Calculations on the indium gallium antimonide InGaSb2 [P3m1] (+3% axial strain in the [1-100] direction) with r²SCAN yield a calculated band gap of 0.00 eV. Experiment gives unstrained Ga0.5In0.5Sb (alloy, F-43m) a band gap of 0.34 eV.
Calculations on the tungsten manganese cobalt phosphide W3MnCo4P4 [Pm] ((010) plane strained biaxially by -0.8%) with MACE-MPA-0 (machine-learned potential) yield an energy relative to the unstrained cell of 1.639 meV/atom and a mean in-plane stress, positive in tension of -2.881 GPa.
With PET-OMat-S (machine-learned potential), we obtain for MnP-type NiSi ((001) in-plane biaxial strain of +3%, no out-of-plane cell relaxation) a lowest optical phonon at the zone centre (negative if imaginary) of 136.2 cm⁻¹.
Calculations on NbWS3Te [Pm] ((001) plane strained biaxially by +1%) with PBE+D3(BJ) yield a lattice constant a of 5.797 Å, a lattice constant b of 3.338 Å, a lattice constant c of 12.28 Å, a density of 6.997 g/cm³, a mean distance to the nearest neighbour of 2.476 Å and a shortest distance from Nb to its first shell of neighbours of 2.423 Å.
Calculations on the copper aluminum gallium oxide Cu2AlGaO4 [Imm2] ((001) plane strained biaxially by +0.5%) with r²SCAN yield a volume of 10.5 Å³/atom.
With GFN1-xTB (tight binding), we obtain for SbAl3P3As [Pmm2] (remark: without LO-TO splitting) a highest zone-center phonon of 410 cm-1.
With PBE, we obtain for the Mn-Fe-Pd compound MnFe4Pd11 [Cm] a density of 10.26 g/cm³, a mean distance to the nearest neighbour of 2.697 Å, a lattice constant a of 8.723 Å, a lattice constant b of 3.870 Å, a lattice constant c of 14.01 Å and a β of the conventional cell of 97.39 °.
Calculations on the titanium chromium molybdenum nitride Ti3CrMo2N6 [P-6] ((0001) plane strained biaxially by -0.75%) with RPBE yield a density of states within about 0.4 eV of the Fermi level of 0.287 states/eV per atom, a spin polarisation near the Fermi level of 26.05 % and a largest spin moment on one atom of 0.608 μB.
Calculations on the tin oxide SnO2 [P3_121] with r²SCAN (remark: without LO-TO splitting) yield a highest zone-center phonon of 789 cm-1. Experiment gives SnO2 (rutile, P42/mnm) a highest zone-centre phonon of 782 cm⁻¹ (single crystal, B2g).
Calculations on Pd4GeTi [P-6m2] (at 3 GPa) with PBEsol yield a lattice constant a of 4.322 Å, a lattice constant c of 5.392 Å, a density of 10.40 g/cm³, a mean distance to the nearest neighbour of 2.546 Å, a shortest distance from Ti to its first shell of neighbours of 2.495 Å and a longest distance from Ti to its first shell of neighbours of 2.825 Å.
With PBE, we obtain for the Ru-Cu-Al compound Ru2CuAl6 [C2/m] (under 5 GPa) a lattice constant a of 8.885 Å, a lattice constant b of 3.147 Å, a lattice constant c of 9.452 Å, a density of 5.741 g/cm³, a mean distance to the nearest neighbour of 2.579 Å and a shortest distance from Ru to its first shell of neighbours of 2.577 Å.
Calculations on the indium gallium aluminum nitride In3GaAl2N6 [P3m1] ((11-20) plane strained biaxially by +1.2%) with HSE06@PBE yield a calculated smallest direct gap of 1.486 eV.